Computed values

1. model 2 of the a-HfO2/a-SiO2 interface with a nearby oxygen vacancy, 1.2 Å into the amorphous SiO2 from interface 1, total charge 0, reaction: Si-Si + a free H atom → Si• + H-Si, or a bridge of H: LC-ωPBE (remark: one path at one site in one model; not checked against measurements) energy of the initial state relative to the neutral site alone and a free H atom 0.02 eV, energy of the transition state relative to the neutral site alone and a free H atom 0.14 eV, energy of the final state relative to the neutral site alone and a free H atom -0.51 eV